Calculated properties

Calculations on Mn2 cluster adsorbed on clean NiAl(110) (best structure from the search, no reaction with the substrate) with RPBE (remark: the same calculation in r2SCAN+rVV10 missed its lab check) yield a binding energy per atom relative to isolated adatoms (positive = bound) of 0.02 eV, an E_(N−1) + E1 − EN (adsorbed clusters and isolated adatom) of 0.03 eV and an Eb/n relative to isolated gas-phase atoms (positive = bound) of 2.33 eV. Calculations on Sb5 cluster adsorbed on clean RuAl(110) (best structure from the search, no reaction with the substrate) with RPBE (remark: the same calculation in r2SCAN+rVV10 missed its lab check) yield a binding energy per atom relative to isolated adatoms (positive = bound) of 0.03 eV, an E_(N−1) + E1 − EN (adsorbed clusters and isolated adatom) of 0.05 eV, an Eb/n relative to isolated gas-phase atoms (positive = bound) of 3.62 eV and a splitting energy into 3-atom + 2-atom adsorbed clusters of 0.10 eV. Calculations on Sn_6 supported on single-layer h-BN (best structure from the search, no reaction with the substrate) with rev-vdW-DF2 (remark: the same calculation in r2SCAN+rVV10 missed its lab check) yield a binding energy per atom relative to isolated adatoms (positive = bound) of 2.23 eV, an E_(N−1) + E1 − EN (adsorbed clusters and isolated adatom) of 3.05 eV, a splitting energy into 4-atom + 2-atom adsorbed clusters of 3.58 eV and a splitting energy into 3-atom + 3-atom adsorbed clusters of 4.25 eV. Calculations on a 2-atom Nb cluster on bare monoclinic HfO2(-111) (lowest form found, unreacted with the surface) with r²SCAN+rVV10 (remark: this method missed its lab check; rests on an intact structure that is metastable against reacting with the surface) yield a binding energy per atom relative to isolated adatoms (positive = bound) of 1.25 eV and an E_(N−1) + E1 − EN (adsorbed clusters and isolated adatom) of 2.51 eV. Calculations on Zn6 cluster adsorbed on clean GaAs(110) (best structure from the search, no reaction with the substrate) with rev-vdW-DF2 (remark: the same calculation in r2SCAN+rVV10 missed its lab check; the flat form isn't level) yield a binding energy per atom relative to isolated adatoms (positive = bound) of 0.03 eV, an E_(N−1) + E1 − EN (adsorbed clusters and isolated adatom) of 0.12 eV, a formation energy per atom with respect to bulk metal of 0.40 eV, an Eb/n relative to isolated gas-phase atoms (positive = bound) of 0.70 eV, a splitting energy into 4-atom + 2-atom adsorbed clusters of 0.24 eV and a splitting energy into 3-atom + 3-atom adsorbed clusters of 0.08 eV. Calculations on a 4-atom Ta cluster on α-cristobalite SiO2(101) with 2.4 OSiMe3 and 2.4 OH per nm² (lowest form found, unreacted with the surface) with rev-vdW-DF2 (remark: the same calculation in r2SCAN+rVV10 missed its lab check; an atom lies within the surface; may include a change of the surface itself; includes the cost of raising sunken adatoms to the surface; rests on an intact structure that is metastable against reacting with the surface) yield a binding energy per atom relative to isolated adatoms (positive = bound) of 4.02 eV and an E_(N−1) + E1 − EN (adsorbed clusters and isolated adatom) of 5.84 eV. With rev-vdW-DF2, we obtain for In6 cluster adsorbed on monolayer MoTe2 (best structure from the search, no reaction with the substrate) (remark: the same calculation in r2SCAN+rVV10 missed its lab check) a binding energy per atom relative to isolated adatoms (positive = bound) of 0.58 eV, an E_(N−1) + E1 − EN (adsorbed clusters and isolated adatom) of 0.86 eV, an Eb/n relative to isolated gas-phase atoms (positive = bound) of 1.76 eV, a splitting energy into 4-atom + 2-atom adsorbed clusters of 1.05 eV and a splitting energy into 3-atom + 3-atom adsorbed clusters of 1.59 eV. Calculations on a 3-atom Nb cluster on Ag(111) (lowest form found, unreacted with the surface) with RPBE (remark: the same calculation in r2SCAN+rVV10 missed its lab check) yield a binding energy per atom relative to isolated adatoms (positive = bound) of 1.99 eV, an E_(N−1) + E1 − EN (adsorbed clusters and isolated adatom) of 2.76 eV, a formation energy per atom with respect to bulk metal of 2.25 eV and an Eb/n relative to isolated gas-phase atoms (positive = bound) of 4.14 eV. With rev-vdW-DF2, we obtain for Ni_3 cluster on Si(111):H with each top-layer Si atom bonded to one H (best structure found, including reacted configurations) (remark: the same calculation in r2SCAN+rVV10 missed its lab check; an atom lies within the surface; includes the cost of raising sunken adatoms to the surface; it reacts with the surface, and a lower structure may well be missing) a binding energy per atom relative to isolated adatoms (positive = bound) of 0.13 eV. Calculations on a 5-atom Pd cluster on bare TaC(100) (lowest form found, unreacted with the surface) with r²SCAN+rVV10 (remark: this method missed its lab check) yield a binding energy per atom relative to isolated adatoms (positive = bound) of 0.51 eV, an E_(N−1) + E1 − EN (adsorbed clusters and isolated adatom) of 0.58 eV, an Eb/n relative to isolated gas-phase atoms (positive = bound) of 4.14 eV and a splitting energy into 3-atom + 2-atom adsorbed clusters of 0.82 eV. Calculations on Ta_5 cluster on clean Si-Co-Si-trilayer-terminated CoSi2(111) (best structure from the search, no reaction with the substrate) with r²SCAN+rVV10 (remark: this method missed its lab check; a larger cell may hold a lower, longer shape) yield a binding energy per atom relative to isolated adatoms (positive = bound) of -0.99 eV, a formation energy per atom with respect to bulk metal of 0.63 eV and an Eb/n relative to isolated gas-phase atoms (positive = bound) of 7.67 eV.